First-principles data

| formula | space group | case | theory | remark | result |
|---|---|---|---|---|---|
| TbScGe | I4/mmm, tetragonal | - | GGA-PBEsol | - | D_calc 6.79 g cm⁻³; E_hull (compound itself excluded from the hull) 8 meV/atom; density of states at the Fermi level 1.28 per eV per atom |
| TiCu₃Al₂ | P6₃/mmc, hexagonal | - | r²SCAN | - | Drude plasma frequency calculated with r2SCAN 3.52 eV; electrical resistivity of a square nanowire 8 nm wide at 300 K (r2SCAN) 45.9 μΩ-cm; electrical resistivity due to phonon scattering at 77 K, calculated with Ziman's formula and the r2SCAN functional 4.39 μΩ-cm; Drude scattering time τ at 300 K 12.6 fs; phonon-limited temperature coefficient of resistivity α (r2SCAN, 300 K) 0.374 % per K; resistivity anisotropy ρ_max/ρ_min (r2SCAN) 1.28 |
| YZr₂Ru₃ | P3̄m1, trigonal | - | r²SCAN | - | D_calc 8.84 g cm⁻³; E_hull (compound itself excluded from the hull) 28 meV/atom; crystal binding energy relative to isolated atoms 6.32 eV/atom; density of states at the Fermi level 0.28 per eV per atom |
| TiSnO₄ | Cmm2, orthorhombic | - | r²SCAN | - | V/N 11 A^3/atom |
| Nd₄AsTe₃ | Cmmm, orthorhombic | - | r2SCAN+rVV10 | - | median-to-maximum ratio of the plasma frequencies along the three principal axes 0.94; α_sol (flat surface) 56 %; −ε′/ε″ (800 nm) 0.68; power reflection coefficient at 800 nm 52 %; 800 nm reflectivity contrast between light polarizations 21 points |
| Au3SnP7 | P21/m | temperature: 300, mass of: P, mass: 137.0 | Boltzmann equation in the hybrid HSE06, with P's mass set to 137 | - | average fractional linewidth Γ/ω at T = 300 K from the HSE06 phonon BTE with a fictitious mass for one atomic species 2.37 %; κC/(κP + κC) at T = 300 K (phonon BTE, HSE06, mass substitution on one element) 8.05 %; relative contribution of four-phonon processes to the scattering of heat-carrying modes at 300 K, from the HSE06 Boltzmann transport equation with the atomic mass of one element modified 8.3 %; κL-weighted median phonon MFP at 300 K (HSE06 BTE, one element's atomic mass modified) 61.1 nm |
| Cu2HgSiSe3S | Cm | - | r2SCAN+rVV10 | - | D_calc 6.08 g cm⁻³; E_hull (compound itself excluded from the hull) 11 meV/atom; crystal binding energy relative to isolated atoms 3.49 eV/atom |
| LiSrAs | Pnma | - | r²SCAN | - | calculated Kane energy EP of the lowest direct interband transition 0.00 eV |
| K₂Pd₃S₄ | Fddd, orthorhombic | - | DD-r2SCANH with spin-orbit coupling | - | calculated energy gap 2.4 eV |
| La3GaO6 | Cmc21 | - | Boltzmann equation in the hybrid HSE06 | - | relative coherence contribution to the lattice thermal conductivity at 300 K (BTE, HSE06) 14.00 %; lattice thermal conductivity anisotropy ratio κ_max/κ_min at 300 K (BTE, HSE06) 1.73; LTC in the most thermally resistive direction at 300 K from the phonon Boltzmann equation at the HSE06 level 2.06 W/(m·K); average phonon linewidth as a percentage of frequency at 300 K from a BTE calculation at the HSE06 level 2.80 %; average lattice thermal conductivity at 300 K (HSE06) 2.73 W/(m·K) |
| HgCd3S4 | P-43m | (310) surface | r2SCAN+rVV10 | perhaps lowered by a distortion | E_surf 0.6 J m⁻² |
| HfSnO₄ | Cmmm, orthorhombic | - | strained cells' levels (r2SCAN, without spin-orbit coupling) | - | electron deformation potential 6.1 eV |
| SrSnTeO₆ | P312, trigonal | temperature: 300 | Boltzmann equation in PET-MAD, on a structure that the potential relaxed and DFT didn't | - | mean lattice thermal conductivity κL at 300 K (BTE, machine learning potential) 8.82 W/(m·K); MLIP-BTE lattice thermal conductivity κL in the best-conducting direction at 300 K 10.89 W/(m·K); κL along the lowest-κ direction at 300 K (MLIP, BTE) 4.69 W/(m·K); lattice thermal conductivity anisotropy ratio κ_max/κ_min at 300 K (BTE, machine-learned potential) 2.32; Tr(κL)/3 of the isotope-pure crystal at 300 K from the phonon Boltzmann equation with an ML interatomic potential 8.95 W/(m·K); mean relative phonon linewidth at 300 K (BTE, machine-learning potential) 1.10 % |
| ScInS₃ | R3c, rhombohedral | - | r²SCAN | - | D_calc 3.90 g cm⁻³; E_hull (compound itself excluded from the hull) 45 meV/atom; crystal binding energy relative to isolated atoms 4.49 eV/atom |
| La₃Co₄Si₄ | Immm, orthorhombic | - | r²SCAN | - | D_calc 6.30 g cm⁻³; E_hull (compound itself excluded from the hull) 103 meV/atom; crystal binding energy relative to isolated atoms 5.03 eV/atom; density of states at the Fermi level 0.70 per eV per atom |
| ErAl3Ge3 | R-3 | - | HSE | - | D_calc 5.12 g cm⁻³; E_hull (compound itself excluded from the hull) -2 meV/atom |
| InZrS₂ | P3̄m1, trigonal | - | r2SCAN+rVV10 | - | V/N 23 A^3/atom |
| CaMnF₆ | R3̄, rhombohedral | - | Boltzmann equation in r2SCAN+U | without scattering by spins | ratio of the largest to the smallest principal lattice thermal conductivity at 300 K in r2SCAN with a Hubbard U correction 1.44; lowest directional κL at 300 K (r²SCAN+U) 1.51 W/(m·K); Tr(κph)/3 at 300 K from the phonon Boltzmann equation at the r2SCAN+U level 1.74 W/(m·K) |
| CuIn₅Se₄S₄ | P4̄2m, tetragonal | - | phonons at Γ and the response to a field (r2SCAN) | - | low-frequency dielectric constant used as input to AMSET 11.4; effective polar-optical-phonon (POP) energy 22 meV |
| Cu₂MgIn₂S₅ | Cm, monoclinic | - | r2SCAN+rVV10 | - | calculated energy gap 0.4 eV |
| Sc₆Ni₅ | Immm, orthorhombic | - | r²SCAN | - | bulk modulus 99 GPa |
| YRe2 | P63/mmc | - | r²SCAN | - | magnetization M 0.0 μB per atom |
| HfCoBe | Pnma, orthorhombic | - | r²SCAN | - | shear modulus of elasticity 54 GPa; Young's modulus 146 GPa |
| Ba₂V₃O₉ | P2₁, monoclinic | - | derived from Berry phases for the Born charges (r2SCAN+U) | - | largest principal value of Z*(V) 5.62 e |
| BaCu8Mg2V6O26 | Pm | - | r2SCAN+U | - | D_calc 4.46 g cm⁻³; E_hull (compound itself excluded from the hull) 19 meV/atom |
| Rh₂VSn | I4/mmm, tetragonal | - | r²SCAN | - | E_form -0.5 eV/atom |
| AuSi | Cmcm | (100) surface | r²SCAN | - | electron work function 4.6 eV |
| SrZn₂P₂ | P3̄m1, trigonal | - | ensemble Monte Carlo (on r2SCAN's valleys corrected by HSE06) | - | (v_peak − vd(2E_peak))/v_peak for electrons 20 %; peak drift velocity vp of electrons 1.18 10⁷ cm/s; field strength at which the electron drift velocity rises to 90% of its maximum 87 kV/cm; Monte Carlo electron mobility along the field 200 cm² V⁻¹ s⁻¹; electric field at peak electron drift velocity 130 kV/cm; ensemble-averaged electron energy at a field strength of 100 kV/cm 0.123 eV |
| Cu₂ZnGeTeS₃ | P1, triclinic | temperature: 600, bands: hse06, carriers: electrons, doping: 19 | strained cells' levels (r2SCAN, without spin-orbit coupling) | - | electron deformation potential 5.7 eV |
| ZnBeSe₂ | I4̄2d, tetragonal | - | an optimally tuned hybrid (PBE-based) | - | tuned fraction of short-range exact exchange 35.5 %; spread of the Wannier function used for tuning 2.85 Å² |
| CaTi₂N₃ | Immm, orthorhombic | - | r²SCAN | - | r2SCAN pairing gap variation over the Fermi surface, with spin-orbit correction if any 202 %; London magnetic penetration depth of the defect-free crystal (r2SCAN plus any SOC correction) 80 nm; clean-limit coherence length (r2SCAN, with any SOC correction) 793 nm; λ⟨ω²⟩ (r2SCAN, with any SOC correction) 847 meV²; ω_log (r2SCAN, with any SOC correction) 37.9 meV; depairing current density Jd of the defect-free crystal 1.99 MA/cm² |
| CrCoSi₂ | P2₁, monoclinic | - | r2SCAN, with independent particles | - | film k at 365 nm 2.01; film refractive index at 365 nm 3.11 |